Within HISS + transition-state theory with a kT/h prefactor, a regular Si-O bond near the interface of monoclinic HfO2(001) on amorphous SiO2 (0.6 Å into the amorphous SiO2 from interface 1, total charge 0, reaction: Si-O + HCl → Si-Cl + H-O) (remark: one path at one site in one model; the bonds that change differ from those named; an end point may not be fully relaxed; not checked against measurements) is found to have a log10 kf (kf in s⁻¹, ZPE-corrected) at 125 °C of -15.2, a log10 kf (kf in s⁻¹, ZPE-corrected) at 400 °C of -3.5, a log10 of the reverse-reaction rate per second with zero-point vibrational energy correction, 125 °C of 4.2 and a log10 of the reverse-reaction rate per second with zero-point vibrational energy correction, 400 °C of 8.0.

Within r2SCAN + transition-state theory with a kT/h prefactor, the nitrogen dangling bond backed by two silicon atoms in the vicinity of the interface between a nitrided SiO2 film and (001)-oriented silicon (1.9 Å into the amorphous SiO2 from interface 2, total charge +1, reaction: N-H → bare N + H on a nearby anion) (remark: one path at one site in one model; a carrier stays in the bands, so the reacting atoms have another charge; not checked against measurements) is found to have a log10 kf (kf in s⁻¹, ZPE-corrected) at 125 °C of -25.1, a log10 kf (kf in s⁻¹, ZPE-corrected) at 400 °C of -9.3, a log10 of the reverse-reaction rate per second with zero-point vibrational energy correction, 125 °C of 6.4 and a log10 of the reverse-reaction rate per second with zero-point vibrational energy correction, 400 °C of 9.3.

a Ge dangling bond (backed by three Ge) near the interface of GeO2 on Ge(001) (1.5 Å into the Ge from interface 2, total charge 0, reaction: Ge• + HF → Ge-F + H) was studied in r2SCAN + transition-state theory with a kT/h prefactor (remark: one path at one site in one model; the released atom ends up bonded, not free; not checked against measurements), where its log10 kf (kf in s⁻¹, ZPE-corrected) at 125 °C equals -4.3, its log10 kf (kf in s⁻¹, ZPE-corrected) at 400 °C equals 3.0, its log10 of the reverse-reaction rate per second with zero-point vibrational energy correction, 125 °C equals 8.3 and its log10 of the reverse-reaction rate per second with zero-point vibrational energy correction, 400 °C equals 10.4.

an O vacancy near the interface of SiO2 on Si0.5Ge0.5(001) strained to Si (5.7 Å into the amorphous SiO2 from interface 1, total charge 0, reaction: Si-Si + H2 → Si-H + H-Si) was studied in HISS + transition-state theory with a kT/h prefactor (remark: one path at one site in one model; the reactants have a lower arrangement; not checked against measurements), where its log10 kf (kf in s⁻¹, ZPE-corrected) at 125 °C equals -9.3 and its log10 kf (kf in s⁻¹, ZPE-corrected) at 400 °C equals 0.0.

an O3≡Si• dangling bond near the SiO2/Si0.75Ge0.25(110) interface, with the Si0.75Ge0.25 pseudomorphically strained to Si (4.3 Å into the amorphous SiO2 from interface 2, total charge 0, reaction: Si-H → bare Si + H on a nearby anion) was studied in HISS + transition-state theory with a kT/h prefactor (remark: one path at one site in one model; the same calculation in HSE06 missed its lab check), where its log10 kf (kf in s⁻¹, ZPE-corrected) at 125 °C equals -37.8 and its log10 kf (kf in s⁻¹, ZPE-corrected) at 400 °C equals -16.8.

a •C≡Si_3 centre near the polar-face 4H-SiC/SiO2 interface (0.8 Å into the 4H-SiC from interface 2, the C face, (000-1), of 4H-SiC against SiO2, total charge 0, reaction: C• + H2S → C-SH + H) was studied in RPBE + transition-state theory with a kT/h prefactor (remark: one path at one site in one model; the bonds that change differ from those named; not checked against measurements), where its log10 kf (kf in s⁻¹, ZPE-corrected) at 125 °C equals -13.2 and its log10 kf (kf in s⁻¹, ZPE-corrected) at 400 °C equals -2.3.

a Si dangling bond (backed by two Si and one O) near the interface of HfO2 on Si(001) (0.6 Å into the Si from interface 2, the lower (001) face of Si against HfO2, total charge 0, reaction: Si-H → bare Si + H on a nearby anion) was studied in r2SCAN + transition-state theory with a kT/h prefactor (remark: one path at one site in one model; an end point may not be fully relaxed; the same calculation in HSE06 missed its lab check), where its log10 kf (kf in s⁻¹, ZPE-corrected) at 125 °C equals -6.0 and its log10 kf (kf in s⁻¹, ZPE-corrected) at 400 °C equals 2.0.

Within HSE06 + transition-state theory with a kT/h prefactor, an oxygen vacancy near the a-SiO2/β-Ga2O3(-201) interface (2.9 Å into the β-Ga2O3 from interface 1, total charge +1, reaction: H in the O vacancy → the vacancy + H on a nearby anion) (remark: one path at one site in one model; not checked against measurements) is found to have a log10 kf (kf in s⁻¹, ZPE-corrected) at 125 °C of -13.6, a log10 kf (kf in s⁻¹, ZPE-corrected) at 400 °C of -2.5, a log10 of the reverse-reaction rate per second with zero-point vibrational energy correction, 125 °C of -3.5 and a log10 of the reverse-reaction rate per second with zero-point vibrational energy correction, 400 °C of 3.4.

V_O defect in the interface region of Al2O3 on Al0.25Ga0.75N(0001) (1.1 Å into the amorphous Al2O3 from interface 1, the Ga face, (0001), of Al0.25Ga0.75N against Al2O3, total charge 0, reaction: the O vacancy + H2 → 2 H on its cations) was studied in HISS + transition-state theory with a kT/h prefactor (remark: one path at one site in one model; not checked against measurements), where its log10 kf (kf in s⁻¹, ZPE-corrected) at 125 °C equals 10.8, its log10 kf (kf in s⁻¹, ZPE-corrected) at 400 °C equals 11.9, its log10 of the reverse-reaction rate per second with zero-point vibrational energy correction, 125 °C equals -16.9 and its log10 of the reverse-reaction rate per second with zero-point vibrational energy correction, 400 °C equals -4.5.

oxygen vacancy near the SiO2/Ge(001) interface (0.5 Å into the amorphous SiO2 from interface 1, total charge 0, reaction: Si-Ge + H2O → Si-OH + H-Ge) was studied in RPBE + transition-state theory with a kT/h prefactor (remark: one path at one site in one model; may include a change elsewhere in the stack; more than one step, with one saddle converged; not checked against measurements), where its log10 kf (kf in s⁻¹, ZPE-corrected) at 125 °C equals -4.4, its log10 kf (kf in s⁻¹, ZPE-corrected) at 400 °C equals 2.9, its log10 of the reverse-reaction rate per second with zero-point vibrational energy correction, 125 °C equals -1.7 and its log10 of the reverse-reaction rate per second with zero-point vibrational energy correction, 400 °C equals 4.5.

Ge dangling bond back-bonded to two Ge and one O near the HfO2/Ge(001) interface (0.4 Å into the Ge from interface 2, the lower (001) face of Ge against HfO2, total charge -1, reaction: Ge-H + H in a bond of the channel → bare Ge + H2) was studied in HSE06 + transition-state theory with a kT/h prefactor (remark: one path at one site in one model; the bonds that change differ from those named; may include a change elsewhere in the stack; the reactants have a lower arrangement; not checked against measurements), where its log10 kf (kf in s⁻¹, ZPE-corrected) at 125 °C equals 4.4 and its log10 kf (kf in s⁻¹, ZPE-corrected) at 400 °C equals 8.1.

an ordinary Hf-O bond near the o-phase Hf0.5Zr0.5O2(100)/a-SiO2 interface (0.2 Å into the orthorhombic Hf0.5Zr0.5O2 from interface 1, total charge 0, reaction: among the atoms of Hf-O + HF, a step that breaks Zr-O, Hf-O, Hf-O, Hf-O, Si-O and F-H and forms Zr-O, Hf-O, Hf-O, Si-F and O-H) was studied in r2SCAN + transition-state theory with a kT/h prefactor (remark: one path at one site in one model; a more direct path may be much lower; an end point may not be fully relaxed; not checked against measurements), where its log10 kf (kf in s⁻¹, ZPE-corrected) at 125 °C equals -4.8 and its log10 kf (kf in s⁻¹, ZPE-corrected) at 400 °C equals 2.7.

a Si-centred dangling bond with mixed Si₂Ge back-bonding in HfO2/SiO2/Si0.75Ge0.25(001) strained to Si (0.4 Å into the Si0.75Ge0.25 from interface 1, the upper (001) face of Si0.75Ge0.25 against SiO2, total charge 0, reaction: Si• + NH3 → Si-NH2 + H) was studied in LC-ωPBE + transition-state theory with a kT/h prefactor (remark: one path at one site in one model; the bonds that change differ from those named; the released atom ends up bonded, not free; not checked against measurements), where its log10 kf (kf in s⁻¹, ZPE-corrected) at 125 °C equals -0.3 and its log10 kf (kf in s⁻¹, ZPE-corrected) at 400 °C equals 5.3.

an In dangling-bond defect (two In–As back bonds, one In–O) in the interfacial region of Al2O3 on In-terminated InAs(001) (0.7 Å into the InAs from interface 2, the lower cation-terminated (001) face of InAs against Al2O3, total charge 0, reaction: In• + NH3 → In-NH2 + H) was studied in HSE06 + transition-state theory with a kT/h prefactor (remark: one path at one site in one model; the released atom ends up bonded, not free; more than one step, with one saddle converged; a carrier stays in the bands, so the reacting atoms have another charge; not checked against measurements), where its log10 kf (kf in s⁻¹, ZPE-corrected) at 125 °C equals -13.5, its log10 kf (kf in s⁻¹, ZPE-corrected) at 400 °C equals -2.5, its log10 of the reverse-reaction rate per second with zero-point vibrational energy correction, 125 °C equals 0.4 and its log10 of the reverse-reaction rate per second with zero-point vibrational energy correction, 400 °C equals 5.7.

an As dangling bond (backed by two Ga and one In) near the interface of Al2O3 on In0.5Ga0.5As(110) (1.1 Å into the In0.5Ga0.5As from interface 2, the lower (110) face of In0.5Ga0.5As against Al2O3, total charge 0, reaction: As-H → bare As + H in a nearby bond) was studied in HSE06 + transition-state theory with a kT/h prefactor (remark: one path at one site in one model; the bonds that change differ from those named; not checked against measurements), where its log10 kf (kf in s⁻¹, ZPE-corrected) at 125 °C equals 2.7 and its log10 kf (kf in s⁻¹, ZPE-corrected) at 400 °C equals 7.1.

a Ge dangling bond (backed by two Ge and one Si) near the interface of SiO2 on relaxed Si0.25Ge0.75(001) (0.5 Å into the Si0.25Ge0.75 from interface 2, total charge 0, reaction: Ge-H → H in one of that atom's back bonds) was studied in HSE06 + transition-state theory with a kT/h prefactor (remark: one path at one site in one model; this method missed its lab check), where its log10 kf (kf in s⁻¹, ZPE-corrected) at 125 °C equals -4.7 and its log10 kf (kf in s⁻¹, ZPE-corrected) at 400 °C equals 2.7.

a near-interface N dangling bond back-bonded to two Si for Si3N4 on Si(001) (3.0 Å into the amorphous Si3N4 from interface 1, total charge 0, reaction: N-H + H′2 → N-H′ + HH′) was studied in HSE06 + transition-state theory with a kT/h prefactor (remark: one path at one site in one model; not checked against measurements), where its log10 kf (kf in s⁻¹, ZPE-corrected) at 125 °C equals -12.8 and its log10 kf (kf in s⁻¹, ZPE-corrected) at 400 °C equals -2.1.

a normal Al–O bond near the interface of SiO2 with the polar faces of Al0.25Ga0.75N (0.1 Å into the amorphous SiO2 from interface 1, the metal face, (0001), of Al0.25Ga0.75N against SiO2, total charge 0, reaction: Al-O + H2O → Al-OH + H-O) was studied in HISS + transition-state theory with a kT/h prefactor (remark: one path at one site in one model; may include a change elsewhere in the stack; not checked against measurements), where its log10 kf (kf in s⁻¹, ZPE-corrected) at 125 °C equals -17.5 and its log10 kf (kf in s⁻¹, ZPE-corrected) at 400 °C equals -4.9.

Within HSE06 + transition-state theory with a kT/h prefactor, a regular Si-O bond near the interface of amorphous Y2O3 on amorphous SiO2 (0.7 Å into the amorphous SiO2 from interface 1, total charge 0, reaction: Si-O + H2 → Si-H + H-O) (remark: one path at one site in one model; may include a change elsewhere in the stack; not checked against measurements) is found to have a log10 kf (kf in s⁻¹, ZPE-corrected) at 125 °C of -4.4, a log10 kf (kf in s⁻¹, ZPE-corrected) at 400 °C of 2.9, a log10 of the reverse-reaction rate per second with zero-point vibrational energy correction, 125 °C of -4.5 and a log10 of the reverse-reaction rate per second with zero-point vibrational energy correction, 400 °C of 2.8.

a Ga dangling bond (backed by three N) near the interface of SiO2 on the polar faces of GaN (0.7 Å into the GaN from interface 1, the Ga face, (0001), of GaN against SiO2, total charge 0, reaction: among the atoms of Ga-H + H2O, a step that breaks Ga-H and O-H and forms Ga-O, Ga-H and H-H) was studied in r2SCAN + transition-state theory with a kT/h prefactor (remark: one path at one site in one model; a more direct path may be much lower; not checked against measurements), where its log10 kf (kf in s⁻¹, ZPE-corrected) at 125 °C equals 1.5 and its log10 kf (kf in s⁻¹, ZPE-corrected) at 400 °C equals 6.4.

a regular Si-O bond near the interface of amorphous Al2O3 on amorphous SiO2 (0.4 Å into the amorphous Al2O3 from interface 1, total charge 0, reaction: among the atoms of Si-O + a free H atom, a step that breaks Al-O, Al-O and Al-O and forms Al-O and O-H) was studied in HSE06 + transition-state theory with a kT/h prefactor (remark: one path at one site in one model; a more direct path may be much lower; not checked against measurements), where its log10 kf (kf in s⁻¹, ZPE-corrected) at 125 °C equals -9.0, its log10 kf (kf in s⁻¹, ZPE-corrected) at 400 °C equals 0.2, its log10 of the reverse-reaction rate per second with zero-point vibrational energy correction, 125 °C equals 5.2 and its log10 of the reverse-reaction rate per second with zero-point vibrational energy correction, 400 °C equals 8.6.

a Si dangling bond (backed by two Si and one O) near the interface of Al2O3 on Si(001) (0.6 Å into the Si from interface 2, the lower (001) face of Si against Al2O3, total charge 0, reaction: Si-H + H′2 → Si-H′ + HH′) was studied in HISS + transition-state theory with a kT/h prefactor (remark: one path at one site in one model; the same calculation in HSE06 missed its lab check), where its log10 kf (kf in s⁻¹, ZPE-corrected) at 125 °C equals -14.8, its log10 kf (kf in s⁻¹, ZPE-corrected) at 400 °C equals -3.2, its log10 of the reverse-reaction rate per second with zero-point vibrational energy correction, 125 °C equals -14.7 and its log10 of the reverse-reaction rate per second with zero-point vibrational energy correction, 400 °C equals -3.2.

an As dangling bond (backed by two Ga) near the interface of Al2O3 on As-terminated GaAs(001) (0.7 Å into the GaAs from interface 1, the upper As-terminated (001) face of GaAs against Al2O3, total charge 0, reaction: As-H + H′2 → As-H′ + HH′) was studied in RPBE + transition-state theory with a kT/h prefactor (remark: one path at one site in one model; an end point may not be fully relaxed; more than one step, with one saddle converged; not checked against measurements), where its log10 kf (kf in s⁻¹, ZPE-corrected) at 125 °C equals 5.3 and its log10 kf (kf in s⁻¹, ZPE-corrected) at 400 °C equals 8.7.

a regular Si-O bond near the Si4O5N2/Si(001) interface (1.3 Å into the Si from interface 2, total charge 0, reaction: Si-O + H2 → Si-H + H-O) was studied in r2SCAN + transition-state theory with a kT/h prefactor (remark: one path at one site in one model; not checked against measurements), where its log10 kf (kf in s⁻¹, ZPE-corrected) at 125 °C equals -1.1, its log10 kf (kf in s⁻¹, ZPE-corrected) at 400 °C equals 4.9, its log10 of the reverse-reaction rate per second with zero-point vibrational energy correction, 125 °C equals 1.0 and its log10 of the reverse-reaction rate per second with zero-point vibrational energy correction, 400 °C equals 6.1.